First-principles data

gaseous As(NCO)3; PBE0-D3(BJ); dipole moment of the molecule, μ 2.08 D; energy of the highest-lying occupied molecular orbital -8.60 eV; calculated H-L gap 6.96 eV; zero-point energy (ZPE) 107.2 kJ/mol; standard absolute molar entropy, 298 K 439 J/(mol K); ω of the strongest IR band (harmonic) 2330 1/cm
the gas-phase ligand exchange SiH2Cl2 + Al(N(CH3)2)3 → SiH2ClN(CH3)2 + Al(N(CH3)2)2Cl; ωB97X-D3(BJ); ΔS of reaction at 1 bar and 298 K 21.4 J/(mol K); zero-point energy correction to the reaction enthalpy 2.5 kJ/mol
Ru (0001), bare, reaction Hf(MeCp)2Me(OMe) → C14H19HfO* + H* (by C-H scission; Hf(MeCp)2Me(OMe) = methoxo(methyl)bis(methylcyclopentadienyl)hafnium) at a full inhibitor layer of bis(dimethylamino)dimethylsilane (bound by SiMe2(NMe2)2 → SiC6H17N2* + ½ H2; 1.9 per nm²), lateral cell area 1.57 nm², under 10 Pa of gas; transition-state theory on rev-vdW-DF2//r2SCAN+rVV10 (remark: not checked against measurements; the inhibitors move aside, over an unknown barrier; with estimated vibrations); Arrhenius activation energy referenced to the adsorbed state at 250 °C 1.55 eV; decadic logarithm of the rate coefficient in s⁻¹ for reaction out of the adsorbed state at 250 °C -4.5; log kb (base 10, backward reaction, s⁻¹) at 250 °C 6.7; base-10 logarithm of the reactive sticking coefficient, 250 °C -17.6
180° domain wall on (010) in polar orthorhombic (Pca21) Hf0.5Zr0.5O2, with the tetragonal pattern reversed and the polar layers in register, which is locally Pbca, cations ordered in planes that alternate along c, at -1% biaxial strain across the polar axis; HSE06 on r2SCAN+rVV10 geometries (remark: not checked against measurements); calculated electronic band gap (of a single domain, on the supercell's k-mesh) 5.64 eV; calculated electronic band gap (with the walls, on the supercell's k-mesh) 5.61 eV; VBM shift relative to a single domain -0.01 eV; CBM relative to the single-domain CBM -0.05 eV
amorphous WO3 with 4.1 OH per nm² (a model of tungsten's native oxide), tetrakis(dimethylamido)hafnium adsorbed on a full inhibitor layer of bis(dimethylamino)dimethylsilane (bound by SiMe2(NMe2)2 + 2 H* → SiC4H13N* + C2H7N; 2.0 per nm²), 1.46 nm² cell, gas at 10 Pa; transition-state theory on ωB97M-V//r2SCAN+rVV10 (remark: not checked against measurements; one patch of a glass that a learned potential made; other bonds change too; with estimated vibrations); log₁₀ of the equilibrium fractional surface coverage of the undissociated molecule at 250 °C, reactions excluded -7.9
Ca-Sn co-doped wurtzite GaN with 16.7% Ca and 16.7% Sn on the cation sites, zero stress, single Ga32Ca8Sn8N48 SQS, monodomain state; r2SCAN+rVV10; clamped-ion piezoelectric constant e33 -0.72 C/m2; internal-strain contribution to the piezoelectric constant e33 1.85 C/m2; elastic stiffness coefficient C33, clamped-ion contribution 364 GPa
a-SiO2 with a free-OH surface coverage of 1.4 groups/nm², etch step (*O)3SiF + HF(g) + HF(g) → (*O)2SiF2 + *OH + HF(g) (HF breaking the Si-O back bond, with a second HF as the proton's relay), fourfold-coordinated Si, initially 1.58 Å from F and 1.63/1.63/1.65 Å from its O neighbors, 1.65 Å bond dissociates, 1.45 nm² simulation cell; transition-state theory on rev-vdW-DF2//r2SCAN+rVV10 (remark: r2SCAN+rVV10 missed its lab check on barriers; a lower adsorbed state, with the proton already passed, may exist; a lower path may exist; one patch of a glass that a learned potential made; one site of one small amorphous model; other bonds change too; the surface is metastable, as it has a lower form); log10 of the elementary-step rate constant in s⁻¹ from the adsorbed state at T = 25 °C -2.9; log10 of the elementary-step rate constant in s⁻¹ from the adsorbed state at T = 250 °C 3.6; log10 of the elementary-step rate constant in s⁻¹ from the adsorbed state at T = 600 °C 7.1
polar Pca2₁ Hf0.5Zr0.5O2 containing Ca on 3.12% of cation sites together with compensating O-site vacancies on 1.56% of O sites, ε_biax = -3%, (111) film, one Zr16Hf15CaO63 SQS, monodomain, axes: 1 long, 3 along P (P = 0 in fluorite); PBEsol (remark: not checked against measurements); C44 81 GPa; C55 82 GPa; C66 117 GPa
bond scission in Ta(CH3O)3(NH3)* to give Ta(CH3O)2(NH3)* and CH3O* on the N-terminated ε-TaN(10-11) slab; optB88-vdW//rev-vdW-DF2 (remark: this method puts whole depositions too far uphill); reaction energy for separately adsorbed reactants and products -0.51 eV
Ru(dmbd)(CO)2* on a-TiO2 (4.1 OH per nm²), formed via Ru(dmbd)(CO)3 → Ru(dmbd)(CO)2* + CO, reaction Ru(dmbd)(CO)2* + H2 → Ru(dmbd)(CO)2(H2) (which leaves the surface), lateral cell area 1.46 nm², under 10 Pa of gas; transition-state theory on r2SCAN+rVV10 (remark: not checked against measurements; one patch of a glass that a learned potential made); Arrhenius activation energy referenced to the adsorbed state at 250 °C 0.63 eV; log₁₀ of the Arrhenius prefactor for the surface reaction starting from the adsorbed state, in s⁻¹, at 250 °C 12.9; decadic logarithm of the rate coefficient in s⁻¹ for reaction out of the adsorbed state at 250 °C 6.8; log kb (base 10, backward reaction, s⁻¹) at 250 °C 8.8; Arrhenius-form activation energy for release of the gaseous product from the surface at 250 °C 0.68 eV; log₁₀ of the Arrhenius prefactor for desorption of the gaseous reaction product, in s⁻¹, at 250 °C 18.0
reaction 1/2 [RhCl3]2(g) + 1/2 B2H6(g) → Rh(s) + BCl3(g) + 3/2 H2(g); RPBE//rev-vdW-DF2 (remark: this method missed its lab check, putting depositions too far uphill); ΔE_elec of reaction -2.76 eV; Gibbs reaction energy at 200 °C, all gases at 1 bar each -3.69 eV; Gibbs reaction energy at 300 °C, all gases at 1 bar each -3.84 eV; Gibbs reaction energy at 400 °C, all gases at 1 bar each -4.00 eV
Hf vacancy on Si-terminated C49 HfSi2(021), bulk-truncated surface; r2SCAN (remark: not checked against measurements; its lowest form is Si vacancy plus Hf vacancy plus Si adatom; a lower path may exist; a lower form of the defect may exist; another, rearranged cut of this plane is lower; this ideal face wouldn't be stable in equilibrium); Vineyard pre-exponential factor of the jump rate across [100] 300 THz; magnitude of the imaginary phonon frequency at the diffusion saddle point, across [100] 0.6 THz
single-layer GeS with the SnS-type structure, at -2% strain along the armchair axis with the other axis held, uniform polarization reversal at fixed lattice; PBEsol (remark: not checked against measurements); energy barrier ΔE for ferroelectric switching 54.09 meV per 4-atom cell
gas-phase dissociative ionization e⁻ + InCl3(NCMe) → InCl2(NCMe) + Cl⁺ + 2 e⁻, NCMe: acetonitrile; B2GP-PLYP-D3(BJ)//ωB97X-D3(BJ) (remark: not checked against measurements); thermochemical reaction threshold ΔE(0 K) 16.84 eV
RhCl3* + H* → RhCl2* + HCl* on Si-terminated RhSi(011) (MnP-type, b < a < c); r2SCAN+rVV10//rev-vdW-DF2 (remark: this method puts whole depositions too far uphill); reaction energy for separately adsorbed reactants and products 0.58 eV
gas-phase reaction SiH3N(C(CH3)(NCH(CH3)2))(CH(CH3)2) → SiHN(C(CH3)(NCH(CH3)2))(CH(CH3)2) + H2; transition-state theory on r2SCAN-D4//PBE0-D3(BJ) with Lindemann falloff (remark: the same calculation in ωB97M-V missed its lab check on main-group rates); log10 of the rate constant in s⁻¹ at 300 °C in 100 Pa of N2 -5.9
bare, unpassivated (110) NiAl, Cl atom (bonded to Al and 2 Ni of the surface) of adsorbed atomic Cl, θ = 1.08 nm⁻²; RPBE ΔSCF on r2SCAN+rVV10 geometries (remark: its lab check passed, but had no case like this); binding energy Eb of the chlorine 2p3/2 level with respect to the Fermi energy after calibration to one experimental line 198.90 eV
amorphous oxide with a metal composition of In:Ga:Zn = 2:2:1, Ga atom (bonded to 5 O at 1.82 to 2.08 Å), pristine, quenched model 7; r2SCAN (remark: such values missed their lab check; a learned potential made the glass); ⁷¹Ga quadrupolar coupling constant C_Q -13.3 MHz; electric field gradient asymmetry parameter 0.15
amorphous Ga-Zn mixed oxide with a molar Ga-to-Zn ratio of 5:1, Ga atom (neighbours O at 1.85, 1.92, 1.94, 2.01 and 2.02 Å; nearest metal Ga at 3.01 Å; 4.06 Å from the defect) at an O vacancy (charge +1; the missing O was bonded to 3 Ga; nearest metals Ga at 1.5 Å, Ga at 1.9 Å, Ga at 2.2 Å, Ga at 3.2 Å and Ga at 3.6 Å); HSE06 on r2SCAN geometries (remark: a learned potential made the glass; this form is never the stable one in HSE06); s-projected atomic spin population (PAW sphere) 0.001 electrons; on-site p spin magnetisation within the PAW radius 0.003 electrons; nd↑ − nd↓ in the atom's PAW sphere 0.001 electrons
low-density amorphous InGaZnO4 (5.24 g/cm³), Zn atom (bonded to 4 O; 2.97 Å from the defect) at an O vacancy holding two H (charge +2; as one H on metal and a hydroxyl; the missing O was bonded to 1 In, 1 Ga and 1 Zn; nearest metals Ga at 1.6 Å, Zn at 2.0 Å, Zn at 3.0 Å, In at 3.0 Å and In at 3.6 Å); r2SCAN (remark: not checked against measurements; a learned potential made the glass; without the cell's charged background, about 0.2 eV higher per unit of positive charge; with the core hole its sign may differ); initial-state chemical shift of the Zn 1s binding energy from its mean in the defect-free film 0.57 eV; Zn 1s binding energy shift without final-state effects, relative to the same atom in the absence of the defect 0.17 eV
surface step RuH2(PF3)4(ads) → RuH(PF3)4(ads) + H(ads) on CsCl-structured RuSi(110) with mixed Ru/Si termination; rev-vdW-DF2 (remark: this method missed its lab check); activation energy from the adsorbed reactant 0.25 eV; apparent activation energy relative to the gas-phase reactant -0.59 eV
EtOH adsorbed on bare C54-TiSi2(001), associative (non-dissociative) adsorption at 0.64 nm⁻²; rev-vdW-DF2 (remark: the thin slab distorts; the surface is metastable, as it has a lower form); shortest O(adsorbate)-Ti(surface) bond length 2.15 Å
vacancy-compensated Pb-doped ZrO2 in the antipolar Pbca structure, 9.38% Pb on cation sites, 4.69% V_O on O sites, no applied stress, one SQS realization with cell contents Zr29Pb3O61; r2SCAN+rVV10 (remark: not checked against measurements); smallest of the three pseudocubic lattice parameters 5.013 Å; intermediate edge length of the pseudocubic cell 5.154 Å; longest pseudocubic axis 5.300 Å
an isolated pair of neutral F and Kr atoms, lowest electronic state found, relative to the separate atoms; scalar-relativistic PBE0 (remark: not checked against measurements); interatomic potential at 0.45 Å 911.8 eV; interatomic potential at 0.5 Å 678.3 eV; interatomic potential at 0.6 Å 396.6 eV; interatomic potential at 0.7 Å 235.2 eV; interatomic potential at 0.8 Å 138.0 eV; interatomic potential at 0.9 Å 81.39 eV
gas-phase reaction CH3CH2NHCH3 → CH3NHCH2 + CH3; CCSD(T)//PBE0-D3(BJ); ΔHr(T = 298 K) 341.5 kJ/mol
periodic bulk crystal of ZnO [P63mc], etch reaction ZnO(s) + 2 CF3COOH(g) → Zn(CF3COO)2(g) + H2O(g); ωB97M-V//r2SCAN+rVV10 (remark: only r2SCAN+rVV10 has a lab check's verdict); ΔE_rxn per atom removed (overall reaction) 0.91 eV
β-Ga2O3 [C2/m], As on O's site, charge +2, spin 1/2, on the O site with 3 Ga at a mean 1.91 Å, about C1 symmetry, nucleus: Ga with 5 O at 1.91 to 2.07 Å and 1 As at 2.48 Å, 2.48 Å from the atom with the most spin; HSE06 (remark: this charge is never the stable one; the isotropic part lacks core polarization); ⁶⁹Ga A-tensor eigenvalue of least magnitude 191 MHz; ⁶⁹Ga principal hyperfine coupling constant (second largest in magnitude) 193 MHz; ⁶⁹Ga principal hyperfine coupling constant (largest in magnitude) 247 MHz
gas-phase dissociation TaF5(SMe2)⁻ → TaF4(SMe2)⁻ (as loosely held pieces) + F; ωB97M-V//ωB97X-D3(BJ) (remark: not checked against measurements); D(0 K) 5.44 eV
titanium(III) nitride [#225], unsupported (100) film with a thickness of 2.33 nm, made, 11 atomic layers thick, [001] transport direction, T = 300 K; RPBE on rescaled r2SCAN geometries (remark: not checked against measurements); ballistic conductance per unit width 33.0 G₀/nm; ballistic conductance per unit cross-sectional area 1.09 ×10¹⁵ S/m²; ballistic conductance per unit area relative to bulk 0.991; conductivity ratio σ/σ_bulk assuming equal, constant relaxation times 0.931
free pair of neutral oxygen and potassium atoms, most stable electronic state found; scalar-relativistic r2SCAN; energy of the second-lowest electron configuration found relative to the lowest at r = 0.5 Å 0.47 eV; energy of the second-lowest electron configuration found relative to the lowest at r = 1.8 Å 0.99 eV
the aqueous cleavage of the Si-C bond of SiF3-CH2SiH3 (a cluster model of SiC or SiCO) by OH⁻, 3 further explicit waters, etchant at 1 mol/L, associative path; ωB97M-V/C-PCM//B3LYP-D4 (remark: this method missed its lab check; the change with temperature is unreliable); log10 of the reaction rate per bond in 1/s from the Eyring equation at 80 °C with 1 M etchant -7.0
gaseous SnMe3(NH2), name: amidotrimethyltin; ωB97X-D3(BJ); zero-point vibrational energy 3.630 eV